First-principles data

SrPbCl4 (P4/mmm) / r2SCAN meta-GGA / atomic volume: 28.6 Å3/atom
Sn<sub>3</sub>Se<sub>4</sub>Te<sub>2</sub> (P-3m1), -0.8% uniaxial strain along [11-20] / r²SCAN-L / calculated band gap: 0.00 eV